First-principles data

| Formula | Space group | System | Method | Vacuum work function [eV] |
|---|---|---|---|---|
| MgZr2Au3 | P4/mmm | (101) surface, 11.9 Å film | LDA | 3.90 |